DFT results

We ran r2SCAN meta-GGA on gallium interstitial in amorphous Si₄O₅N₂ (E_F at midgap) (remark: not checked against measurements; a learned potential made the glass; the cell was lower at charge 0, which isn't counted) and found that its lowest-energy charge state is 1 e.

We ran r2SCAN+rVV10 on r2SCAN geometries on aluminum interstitial in amorphous Y₂O₃ (E_F at midgap) (remark: not checked against measurements; a learned potential made the glass) and found that its lowest-energy charge state is 3 e.

We ran r2SCAN meta-GGA on lead interstitial in amorphous Al₂O₃ (E_F at midgap) (remark: not checked against measurements; a learned potential made the glass) and found that its lowest-energy charge state is 2 e.

We ran HSE06 on r2SCAN geometries on B_Si at the Si core of the basal-plane 90° Shockley partial dislocation in SiC (P6₃mc) (4H polytype, Burgers vector 1/3⟨1-100⟩, line along ⟨11-20⟩, glide plane (0001), core structure: glide set, with the double-period reconstruction, one defect per 12.3 Å of line) (remark: not checked against measurements) and found that its equilibrium charge state q at the dislocation core for E_F = E_VBM + E_g/2 is 1 e, its stable q (bulk site, E_F − E_V = E_g/2) is -1 e, its +1/-1 charge-state transition energy at the dislocation core, referenced to the bulk valence band edge is 1.76 eV and its charge transition level ε(0/-1) in the bulk, relative to the VBM is 0.15 eV.

When interstitial fluorine atom at a 90° Shockley partial dislocation in Si (Fd3̄m) (Burgers vector 1/6⟨112⟩, line along ⟨110⟩, glide plane (111), core structure: glide set, with the double-period reconstruction, one defect per 15.4 Å of line) is calculated with HSE06 on r2SCAN geometries (remark: not checked against measurements), the equilibrium charge state q at the dislocation core for E_F = E_VBM + E_g/2 is 1 e, the stable q (bulk site, E_F − E_V = E_g/2) is 1 e, the +1/-1 charge-state transition energy at the dislocation core, referenced to the bulk valence band edge is 0.73 eV and the charge transition level ε(+1/-1) in the bulk, relative to the VBM is 0.83 eV.

We ran HSE06 on r2SCAN geometries on cesium interstitial in amorphous Al₂O₃ (E_F at midgap) (remark: not checked against measurements; a learned potential made the glass) and found that its lowest-energy charge state is 1 e.

When zinc interstitial in amorphous SiO₂ (E_F at midgap) is calculated with r2SCAN meta-GGA (remark: not checked against measurements; a learned potential made the glass; no lower charge was tried), the lowest-energy charge state is 0.00 e.

When an extra Ga atom in hydrogenated amorphous silicon nitride (SiN:H) with 20% H (Fermi level at mid-gap) is calculated with PBEsol on r2SCAN geometries (remark: not checked against measurements; the glass is a bond-switching model; the guest binds to a flaw of the glass in some cells), the lowest-energy charge state is 1 e.